Calculated properties

compound; symmetry; theory; result; experiment
HgCd2Se2S; Cmc21; r2SCAN's bands fitted to HSE06's (with spin-orbit coupling); Eg of the adopted band structure in HSE06 with spin-orbit interaction 1.11 eV; -
tetragonal ZnGa2SiAs4; No. 121; DFT-r2SCAN; "mass per unit volume 5.00 g/cm^3; energy relative to competing phases 1 meV per atom; cohesive energy 3.28 eV atom⁻¹"; -
rhombohedral Fe6Co(11-23) surface; No. 166; DFT-r2SCAN; E_surf 2.7 J m⁻²; -
tetragonal AgCuCdSnSe4; No. 82; r2SCAN+rVV10; ΔHf -0.4 eV atom⁻¹; -
orthorhombic BiNb2O6F; No. 74; G0W0 with spin-orbit coupling; calculated bandgap energy 3.1 eV; -
monoclinic Zn2Si2SbAs3; No. 5; AMSET without the carriers' screening of phonons (r2SCAN's bands fitted to HSE06's, with spin-orbit coupling); "p-type carrier mobility at 600 K computed with AMSET 173 cm² V⁻¹ s⁻¹; thermoelectric power from AMSET for 10¹⁹ holes/cm³ at 600 K 349 μV/K; hole mobility μh at 600 K along the second-highest-mobility axis (AMSET) 166 cm² V⁻¹ s⁻¹; polar optical phonon scattering rate of holes in the pure crystal at 600 K 21.1 per ps; relative contribution of polar optical phonons to hole scattering in the pure crystal at 600 K 88 %; AMSET electrical conductivity at 600 K for a hole concentration of 10¹⁹ cm⁻³ 156 S/cm"; -
monoclinic Tl2PbZrS4(310) surface; No. 15; DFT-r2SCAN; E_surf 0.3 J m⁻²; -
orthorhombic Cs2Te (cesium telluride); No. 62; optB86b-vdW; ΔHf -1.1 eV atom⁻¹; formation enthalpy = -361.42 kJ/mol (solution calorimetry)